Within r2SCAN + Boltzmann transport with a constant relaxation time, Bi2Ge3Te6 (R3m, no. 160) (crystal structure from r2SCAN) (remark: this method missed its lab check on Hall coefficients for a constant mean free path; without dispersion, so weakly bound layers or chains may lie too far apart; its Fermi surface is small, so slight doping could change this greatly; it has a gap, or nearly one, in some functional, so may be no metal; a component's sign depends on the scattering that is assumed) is found to have an ordinary weak-field Hall coefficient at 295 K (negative if electron-like) (field along a) of -711 ×10⁻¹⁰ m³/C, an ordinary weak-field Hall coefficient at 295 K (negative if electron-like) (field along c) of -86.9 ×10⁻¹⁰ m³/C and an ordinary weak-field Hall coefficient at 295 K (negative if electron-like) (averaged over directions) of -503 ×10⁻¹⁰ m³/C.
a Ge dangling bond back-bonded to three Ge atoms near the GeO2/Ge(001) interface (1.5 Å into the Ge from interface 2, total charge 0, reaction: Ge• + H2 → Ge-H + H) was studied in r2SCAN + transition-state theory with a kT/h prefactor (remark: one path at one site in one model; the released atom ends up bonded, not free; the reactants have a lower arrangement; not checked against measurements), where its log10 of the zero-point-corrected forward rate per second (at 125 °C) equals 4.6 and its log10 of the zero-point-corrected forward rate per second (at 400 °C) equals 8.2.
Within PBE0-D3(BJ)//ωB97X-D3(BJ), dissociative electron attachment to gas-phase CH3F yielding H⁻ and CH2F (remark: not checked against measurements) is found to have a thermochemical threshold energy at 0 K of 3.54 eV.
Within r2SCAN meta-GGA, a free-standing [110] NW (diameter 0.55 nm) of dimolybdenum nitride (Mo2N) (I41/amd, no. 141) (12 atoms/cell, cell formula Mo8N4) (remark: partly reconstructed from the ideal cut; magnetic here, unlike the bulk, perhaps spuriously) is found to have a mean change in bond length on relaxing from the ideal cut of -1.5 % and a largest distance between nuclei across the wire of 4.8 Å.
One impact of a neutral 35 eV Ar atom on pristine Cu(111) (incidence along the surface normal, impact parameters of 0.71 Å and 1.90 Å with respect to two first-layer Cu atoms, surface temperature 0 K, depth counted downward from the top host atom) was studied in r2SCAN molecular dynamics (remark: one trajectory, not a mean), where its kinetic energy of the slab (at 29.8 fs) equals 17.03 eV, its kinetic energy of the slab (at 43 fs) equals 17.06 eV, its kinetic energy of the slab (at 69 fs) equals 14.52 eV, its kinetic energy of the slab (at 81.4 fs) equals 14.93 eV, its kinetic energy of the slab (at 93.6 fs) equals 12.02 eV and its kinetic energy of the slab (at 118 fs) equals 9.03 eV.
H2O adsorbed on a full inhibitor layer of acetylacetone (enol) (bound by Hacac + OH* → C5H7O2* + H2O; 2.8 per nm²) on Cu2O(100) slab with 5.6 bridge-bonded OH per nm² (native Cu oxide model) (1.43 nm² of surface per supercell) was studied in transition-state theory on optB88-vdW//r2SCAN+rVV10 (remark: r2SCAN+rVV10 missed its lab check on layers' densities and losses), where its Arrhenius activation energy of molecular desorption (250 °C) equals 0.39 eV, its log10 of the rate constant of molecular desorption in s⁻¹ (150 °C) equals 11.7 and its log10 of the rate constant of molecular desorption in s⁻¹ (250 °C) equals 12.6.
RuAl6 (Cmcm, no. 63) (after r2SCAN structural relaxation, unit cell with b < a < c) was studied in HSE06 hybrid DFT, where its ballistic conductance per area (across the (111) plane) equals 0.316 ×10¹⁵ S/m².
Within r2SCAN+rVV10 with HSE06 band edges, an interstitial Mn atom (Mn_{i}) in 2H-tungsten(IV) sulfide (P63/mmc, no. 194) (remark: a lower state may be missing; less sure for a partly filled d or f shell; a charge may not be stable) is found to have a transition level above valence band (+2/+1) of 0.98 eV, a transition level below conduction band (+2/+1) of 0.60 eV, a transition level above valence band (+1/0) of 1.17 eV and a transition level below conduction band (+1/0) of 0.41 eV.
the N-for-O substitution in amorphous In-Zn oxide with 1 In to every 3 Zn (O site originally coordinated by three Zn at 1.95, 1.98 and 2.01 Å and one In at 2.22 Å) was studied in HISS (remark: a learned potential made the glass; not checked against measurements, and a related check on crystals missed; a single hole may be bound too weakly; one site in one model), where its effective correlation energy U equals -0.13 eV.
Within r2SCAN + Boltzmann transport, Al-terminated CsCl-type NiAl(111) under a thin melt-quenched SiO2 layer (40 atoms/nm² layer, averaged over 2 samples, 128 Å² surface cell) (remark: this method missed its lab check on pure metals; a learned potential made the layer) is found to have a diffuseness 1 - p of electron scattering (share of drift momentum lost, 0 if specular) of 0.852 and an added resistivity times thickness per surface of a thick film of 13.45 μΩ cm nm.
Within ωB97M-V/SMD//B3LYP-D4, Si–N bond cleavage in the silicon oxynitride cluster model Si(NHSiH3)(OSiH3)(OH)-NHSiH3 by OH⁻ in aqueous solution (plus 3 explicit H2O, etchant conc. 1 M, proceeding associatively) (remark: this method missed its lab check) is found to have an electronic energy of the reactant complex relative to the separated reactants of -79.0 kJ/mol, an electronic energy of the first transition state relative to the separated reactants (Si-O forms) of -31.7 kJ/mol, an electronic energy of the first intermediate relative to the separated reactants (adduct) of -86.3 kJ/mol, an electronic energy of the second transition state relative to the separated reactants (H transfer) of -39.8 kJ/mol, an electronic energy of the second intermediate relative to the separated reactants (adduct) of -56.5 kJ/mol and an electronic energy of the third transition state relative to the separated reactants (Si-N breaks) of -52.0 kJ/mol.
Within PW6B95-D3(BJ)//ωB97X-D3(BJ), an intermediate of the gas-phase reaction Ru(C2H5)Cp(CO)2 + B(OH)(OSiH3)2 → Ru(OB(OSiH3)2)Cp(CO)2 + C2H6 (singlet, whose only reacting bonds are the old Ru-C and the new H-C; second reactant: a molecular model of boron's hydroxyl; surface modeled: silica) (remark: not checked against measurements) is found to have an enthalpy at 298 K relative to the separated reactants of 143.4 kJ/mol.
Within r2SCAN meta-GGA, the S_Al defect at the Σ9 (221)[1-10] symmetric tilt GB in CsCl-type RuAl (GB solute coverage = 1.25 atoms nm⁻²) is found to have a shortest S-Ru distance of 2.20 Å, a Bader charge of the S solute of -0.75 e and an expansion normal to the boundary, relative to the clean one of 0.01 Å.
Within ωB97M-V//PBE0-D3(BJ), the gas-phase reaction InMe3(C2H4) → InMe3 + C2H4 (remark: this method missed its lab check; a ligand is only loosely held) is found to have a bond dissociation enthalpy at 298 K of 27.2 kJ/mol, a Gibbs energy of reaction at 298 K and 1 bar of -9 kJ/mol, a Gibbs energy of reaction at 500 K and 1 bar of -35 kJ/mol and a Gibbs energy of reaction at 700 K and 1 bar of -60 kJ/mol.
Within DD-r2SCAN, a C–O defect pair (C_{Si}–O_{N}) in β-trisilicon tetranitride (ground-state configuration in each charge state) (remark: not checked against measurements) is found to have a relaxation volume (charge -1, Fermi level at the valence band top) of -3.6 Å³, a relaxation volume (charge -1, Fermi level at the conduction band bottom) of -5.8 Å³, a slope of the formation energy with tensile biaxial strain in the (001) plane (charge -1, Fermi level at the valence band top) of 141 meV/%, a slope of the formation energy with tensile strain under uniaxial stress along [100] (charge -1, Fermi level at the valence band top, minimum over orientations) of 38 meV/% and a slope of the formation energy with tensile strain under uniaxial stress along [100] (charge -1, Fermi level at the valence band top, maximum over orientations) of 44 meV/%.
A Cl atom (in Cl3Hf; bonded to Hf; one of 3 alike) of the adsorbed product of the step O-H* + HfCl4 → O-HfCl3* + HCl on α-cristobalite SiO2(101) with 2.4 OSiMe3 and 2.4 OH per nm² (coverage 0.61 per nm²) was studied in r2SCAN ΔSCF on r2SCAN+rVV10 geometries (remark: its lab check passed, but had no case like this; one of several forms of this termination; the product may have lower forms), where its core-level Cl 2p3/2 binding energy (from the vacuum level of the adsorbate-free surface, calibrated to one measured line) equals 204.53 eV.
the gas-phase reaction Hf(CH3O)(MeCp)2(CH3) + SiH3NHSiH3 → Hf(N(SiH3)2)(MeCp)2(CH3) + CH3OH (second reactant: a molecular model of an imide bridge; surface modeled: silicon nitride) was studied in transition-state theory with Eckart tunneling on r2SCAN-D4//ωB97X-D3(BJ) (remark: not checked against measurements), where its log10 of the rate constant in cm³ molecule⁻¹ s⁻¹ (100 °C, high-pressure limit) equals -25.9, its log10 of the rate constant in cm³ molecule⁻¹ s⁻¹ (200 °C, high-pressure limit) equals -24.1, its log10 of the rate constant in cm³ molecule⁻¹ s⁻¹ (300 °C, high-pressure limit) equals -22.9 and its log10 of the rate constant in cm³ molecule⁻¹ s⁻¹ (400 °C, high-pressure limit) equals -22.0.
Within transition-state theory on optB88-vdW//r2SCAN+rVV10 (no better than guessing on published processes), the initial uptake of (2,4-dimethylpentadienyl)(ethylcyclopentadienyl)ruthenium after the inhibitor (dimethylamino)trimethylsilane (100 Pa; a full layer wherever it stays) on bare TiN(100) versus amorphous SiO2 with 4.1 OH per nm² (partial pressure of the precursor: 10 Pa) (remark: r2SCAN+rVV10 missed its lab check on sticking probabilities; first steps on ideal surfaces, not a film's selectivity; one patch of a glass that a learned potential made; the slab has a lower form; this approach missed its lab check on selectivity; uptake on SiO2 is rough; uptake on TiN(100) may be too high) is found to have a log10 of the uptake rate on TiN(100) over that on SiO2 (150 °C) of 21.7.
Within rev-vdW-DF2//r2SCAN+rVV10, Cl2/Si(100)-(2×1) with NH2 and H on opposite ends of each dimer and every NH2 on the same side of the row (coverage 0.85 per nm², reacted: split into Cl (on Si) and Cl (unbound), 1 Cl-Cl bond opened) (remark: not checked against measurements; other products may be lower) is found to have a reactive adsorption energy from the gas (negative if exothermic) of -3.61 eV.
Ruddlesden-Popper Ba2HfO4 ((001) film at 0% biaxial strain, space group I4/mmm) was studied in r2SCAN+rVV10 (remark: not checked against measurements), where its effective coordination number of Hf equals 6, its largest displacement of Hf from its ideal site equals 0.00 Å and its largest displacement of O from its ideal site equals 0.02 Å.
the reaction MoCl5(g) + 13/4 SiH4(g) → MoSi2(s) + 5/4 SiCl4(g) + 13/2 H2(g) was studied in optB88-vdW//rev-vdW-DF2 (remark: this method missed its lab check, putting depositions too far uphill), where its electronic reaction energy equals -4.42 eV, its reaction free energy with each gas at 1 bar (200 °C) equals -6.08 eV, its reaction free energy with each gas at 1 bar (300 °C) equals -6.38 eV and its reaction free energy with each gas at 1 bar (400 °C) equals -6.70 eV.
Within r2SCAN-D4//ωB97X-D3(BJ), the gas-phase dissociative ionization e⁻ + Hmmp → CH3OCHC(CH3)2OH + H⁺ + 2 e⁻ (parent molecule: 1-methoxy-2-methyl-2-propanol) is found to have a thermochemical threshold energy at 0 K of 17.45 eV.
Within PBEsol on r2SCAN geometries, an extra Cu atom in methyl-doped organosilicate glass (SiCOH) at one CH3 to three Si (defect charge +1, ensemble average over cells) (remark: not checked against measurements; the glass is a bond-switching model) is found to have a barrier to migrate 10 Å from its lowest site of 0.63 eV.
Within ωB97M-V//ωB97X-D3(BJ), the reaction IrH2F(g) + e⁻ → IrH2⁺(g) + F(g) + 2e⁻ (remark: not checked against measurements) is found to have a thermochemical threshold energy at 0 K of 12.80 eV.